{"formula": "amorphous indium zinc oxide with an atomic In:Zn ratio of 2:1", "case": "In atom (with a share of the trapped electrons; neighbours O at 2.10, 2.10 and 2.34 Å; H at 2.39 Å; nearest metal In at 2.78 Å; 1.41 Å from the defect) at an O vacancy holding one H (charge -1; as H on metal; the missing O was bonded to 2 In and 1 Zn; nearest metals In at 1.4 Å, In at 2.0 Å, Zn at 3.1 Å, Zn at 3.2 Å and In at 3.7 Å)", "xc": "LAK on r2SCAN geometries", "remark": "such values missed their lab check, which had only other elements; a learned potential made the glass; metals trap two of the electrons, and in HSE06 such forms are almost never as stable as charge +1; includes a lasting rearrangement of the glass", "C_Q (e²qQ/h) of ¹¹⁵In [MHz]": 319, "asymmetry η_Q of the quadrupole coupling tensor": 0.81}